harmonic transition-state theory on RPBE//rev-vdW-DF2 predicts that AlH(CH3)2I* + TiI3* → Ti(CH3)I3* + AlH(CH3)I* on Al3Ti(110) (Al termination) has a log10 of the backward rate constant in site⁻¹ s⁻¹ at 300 °C and unit coverages of 3.9.

harmonic transition-state theory on RPBE//rev-vdW-DF2 gives the reaction SiBr2Cl2* → SiBrCl2* + Br* on Si-terminated NbSi2(10-12) a log10 of the backward rate constant in site⁻¹ s⁻¹ at 300 °C and unit coverages of -0.5 and a reactive sticking coefficient at 300 °C (log10) of -12.1.